crystal	space group	system	functional	remark	result
In₅Ga₃S₈	No. 6	-	PBEsol	-	b 3.823 angstrom; cell parameter along the c axis 20.65 angstrom; ρ 4.982 g cm⁻³; average distance from each atom to its closest neighbor 2.439 angstrom; lattice angle β of the conventional cell 90.21 °
Cu₄Si₂TeSe₅	No. 8	-	PET-MAD-S 1.6 (machine-learned potential)	without LO-TO splitting	maximum zone-center phonon frequency (no LO-TO splitting) 427 cm^-1
SrFeN2	Cmce	+0.75% biaxial strain in the (100) plane	r2SCAN	-	a-axis lattice constant 5.489 angstrom; b 11.05 angstrom; cell parameter along the c axis 7.411 angstrom; ρ 5.065 g cm⁻³; average distance from each atom to its closest neighbor 1.958 angstrom; smallest first-neighbour distance of iron 1.739 angstrom
Ba2Au5Sb2P	P-4m2	-	PBEsol	doubtful	N(E) within ~0.2 eV of E_F 0.271 states/eV per atom
Ti₄InSiC₂	No. 187	-	HSE12s	-	cell volume per atom 13.7 Å3/atom
RhPdBi	P4/nmm	-	HSE06	-	E_f -0.38 eV atom⁻¹
FeNi2S4	C2/m	on the lattice of FeV2S4	r2SCAN	doubtful	net magnetization 0.28 μB/atom
BaCo2O3	Cmmm	-	PET-OMat-S (machine-learned potential)	without LO-TO splitting	maximum zone-center phonon frequency (no LO-TO splitting) 654 cm^-1
Mn2Fe4CoNi5	Pmm2	-	PBEsol	-	cell volume per atom 10.6 Å3/atom
W	No. 227	(001)-plane biaxial strain: +1.5%	EAM (force field)	-	strain energy E_s 18.94 meV atom⁻¹; average in-plane stress (σ_xx + σ_yy)/2 (tensile > 0) 11.19 GPa
La₄PtSe₃	No. 65	+1% [010] uniaxial strain	PET-OMAD-S (machine-learned potential)	-	cell volume per atom 27.6 Å3/atom
Sc₃Co₂Zn	No. 123	-	PBEsol	not the ground state; doubtful	E_f -0.37 eV atom⁻¹
Au2In5	C2/m	-	PBEsol	-	E_f -0.08 eV atom⁻¹
HfZn3Ga3	R-3m	-1% biaxial strain in the (0001) plane	r2SCAN	-	N(E) within ~0.2 eV of E_F 0.245 states/eV per atom; strain energy E_s 2.613 meV atom⁻¹; average in-plane stress (σ_xx + σ_yy)/2 (tensile > 0) -2.449 GPa
TaMo₃SSe₇	No. 6	-	vdW-DF2	-	E_f -0.64 eV atom⁻¹
Ni₂Cu₇Sn₃	No. 44	-	HSE06	-	N(E) within ~0.4 eV of E_F 0.259 states/eV per atom